Computed values

Calculations on HfSnO4 (space group Cmmm) with PW91 yield a me* of 0.33 m0.

With r²SCAN, we obtain for ZrWSn2S8 (space group C2/m) (applied [010]–[001] shear of +3.38%) an electronic density of states near the Fermi level (within about 0.4 eV) of 0.357 states/eV per atom, a strain energy per atom of 1.496 meV per atom and a stress in shear of 0.604 GPa.

With rev-vdW-DF2, we obtain for Hf2VS3Te3 (space group Cm) (remark: doubtful) a ΔHf of -1.03 eV/atom.

Calculations on Ga2AlAs3 (space group C2221) with PBE+D3(BJ) yield a calculated Eg of 0.87 eV.

Calculations on InBN2 (space group R3m) (at 5 GPa) with r²SCAN yield a me* of 0.21 m0.

Calculations on ordered HgCl0.5I0.5 (space group I4mm) (+3% [110] uniaxial strain) with DFT-LDA yield a strain energy per atom of 3.001 meV per atom and a uniaxial stress σ (positive in tension) of 1.036 GPa.

Calculations on Pb2SnTi3O9 (space group P4/mmm) with DFT-LDA yield a ΔHf of -2.54 eV/atom.

With SevenNet-l3i5 (machine-learned potential), we obtain for AgIn (space group Pm) ((001) in-plane biaxial strain of +0.8%) an average volume per atom of 21.6 Å³ per atom.

With GGA-PBEsol, we obtain for Si6C5 (space group C2/m) an average volume per atom of 9.4 Å³ per atom.

Calculations on ZrNiGe (space group F-43m) (fixed TiNiGe cell) with GGA-PBEsol yield a highest spin moment of any atom of 0.000 μB.

Calculations on Ga5AlN3Sb3 (space group P3m1) with GGA-PBE yield an average volume per atom of 19.8 Å³ per atom.

Calculations on Ba2CuCrF8 (space group Fmmm) (+1.5% biaxial strain in the (100) plane) with GGA-PBE yield a magnetic moment per atom of 0.38 μB/atom.